With r2SCAN, we obtain for Sc2HfZr6N9 (P-31m) a volume of 11.8 Å³/atom.
Calculations on Fe2Ni7 (P-31m) with r2SCAN yield a volume of 10.8 Å³/atom.
With r2SCAN+rVV10, we obtain for AgIn3As2S2 (P-4m2, No. 115) a volume of 26.1 Å³/atom.
Calculations on Ta5Au6C4 (P-3m1, No. 164) with r2SCAN yield a bulk modulus of 211 GPa.
With r2SCAN, we obtain for Cu21W11Se2S42 (C2, No. 5) a density of 4.70 g/cm³, an energy above competing phases of 25 meV/atom, a cohesive energy of 4.46 eV/atom and a states at Fermi level of 0.21 per eV per atom.
With PBEsol, at the ground state's structure, we obtain for LuSiO2N (C2/c, No. 15) an estimated depth of Ce³⁺'s 5d level below the conduction band of 0.53 eV.
With r2SCAN, we obtain for the (0001) surface of AlB2-type MgB2 (P6/mmm) a work function of 3.58 eV.
Calculations on Sc2Zr5GeSe14 (P-1) with r2SCAN yield a volume of 26.5 Å³/atom.